Simulation summary

[rev-vdW-DF2] PoSe₂ in R3̄m, no. 166, uniaxial strain ε = +2% along [11̄00] (remark: doubtful: the gap is so narrow that the bands may be crossed or inverted): computed E_gap = 0.13 eV
[PBEsol+SOC] TbCo4Au in F-43m: net magnetization = 1.90 μB per atom
[PBEsol] VMo₂ in P2₁/m, no. 11: V/N = 14.6 Å^3/atom
[LDA] AgNaIn2S4 in I-42m (remark: doubtful): m_h* (harmonic average over directions) = 0.468 mₑ
[GW (G0W0 from r2SCAN)] Ba₃ZnTaNbO₉ in P3m1, no. 156: computed E_gap = 4.83 eV
[rev-vdW-DF2] ordered GeS₀.₅Se₁.₅ in P1̄, no. 2: V/N = 22.6 Å^3/atom
[SCAN] La₄GaSnGe₄ in P4/m, no. 83 (remark: doubtful): N(E) within ~0.2 eV of E_F = 0.451 states/eV per atom
[SCAN0] CaHfSiO₅ in C2/c, no. 15: computed E_gap = 7.77 eV